crystal; symmetry; system; theory; remark; result
Cd1 Cl6 Ni2; -; sheet; SCAN; doubtful: it includes the strain energy of another functional's geometry; formation energy from the elements -1.17 eV atom⁻¹
Sr2NbZrO6; P4/mmm; -; DFT-PBE; -; mean atomic volume 13.9 Å3/atom